Simulation summary

| compound | system | theory | remark | result |
|---|---|---|---|---|
| first TS of the aqueous Sn(OH)3-OSn(OH)3 + NH3 reaction (Sn-O bond breaking, cluster model of SnO2) | 3 further explicit waters, etchant at 1 mol/L, a path on which the metal first binds the new group; at this point: Sn-N forms | B3LYP-D4/C-PCM | - | interatomic distance r(Sn-O) for the bond to the departing group 2.130 Å; imaginary frequency magnitude 142 cm^-1; d(Sn–N) of the forming bond 3.057 Å; ∠(forming bond, bond to LG) 63 degrees |
| gaseous SnOBr⁻ | singlet, anion of: bromooxotin | ωB97X-D3(BJ) | - | Sn-O internuclear distance 1.849 Å; Sn-Br internuclear distance 2.712 Å; bond angle ∠(Br–Sn–O) 105 degrees |
| transition state 2 for aqueous-phase rupture of the Sn–O bond by F⁻ in a Sn(OH)3-OSn(OH)3 cluster representing SnO2 | 4 further explicit waters, etchant at 1 mol/L, a path on which the metal first binds the new group; at this point: 2 H transfers | B3LYP-D4/C-PCM | - | interatomic distance r(Sn-O) for the bond to the departing group 2.348 Å; imaginary frequency magnitude 526 cm^-1 |
| intermediate in the aqueous cleavage of the Sn-O bond of Sn(OH)3-OSn(OH)2CH3 (a cluster model of a tin-oxo resist) by HCl | 3 further explicit waters, etchant at 1 mol/L, its parts already together, a path on which the metal first binds the new group; at this point: with the bond whole and a new group other than water on the metal | B3LYP-D4/C-PCM | - | interatomic distance r(Sn-O) for the bond to the departing group 2.221 Å; new Sn–Cl bond length 2.456 Å; entering group–reaction centre–leaving group bond angle 89 degrees |
| second transition state in the aqueous cleavage of the Sn-O bond of Sn(CH3)(OH)2-OSn(OH)2CH3 (a cluster model of a tin-oxo resist) by HF | 3 further explicit waters, etchant at 1 mol/L, a path on which the metal first binds the new group; at this point: 2 H transfers | B3LYP-D4/C-PCM | - | interatomic distance r(Sn-O) for the bond to the departing group 2.041 Å; imaginary frequency magnitude 192 cm^-1 |
| gaseous Sn(OiPr)4 | - | PBE0-D3(BJ) | - | interatomic distance between the central tin atom and the oxygen atom of the ligand 1.952 Å; IAO atomic charge at the Sn centre 1.76 e; QTAIM atomic charge q(Sn) at the central atom 2.45 e |
| the third transition state in the aqueous cleavage of the Sn-O bond of Sn(OH)3-OSi(OH)3 (a cluster model of a silicate of Sn) by H3PO4 | 3 further explicit waters, etchant at 1 mol/L, a path on which the metal first binds the new group; at this point: Sn-O breaks | B3LYP-D4/C-PCM | the vibrations don't confirm a saddle | interatomic distance r(Sn-O) for the bond to the departing group 3.149 Å; imaginary frequency magnitude 25 cm^-1 |
| first intermediate in the aqueous cleavage of the Sn-O bond of Sn(OH)3-OSi(OH)3 (a cluster model of a silicate of Sn) by H2O2 (keeping its O-O bond) | 3 further explicit waters, etchant at 1 mol/L, a path on which the metal first binds the new group; at this point: with the bond whole and a new group other than water on the metal | B3LYP-D4/C-PCM | - | interatomic distance r(Sn-O) for the bond to the departing group 2.023 Å |
| second transition state in the aqueous cleavage of the Sn-O bond of Sn(OH)3-OSn(OH)3 (a cluster model of SnO2) by oxalic acid | 3 further explicit waters, etchant at 1 mol/L, a path on which the metal first binds the new group; at this point: H transfer | B3LYP-D4/C-PCM | - | interatomic distance r(Sn-O) for the bond to the departing group 2.039 Å; imaginary frequency magnitude 543 cm^-1 |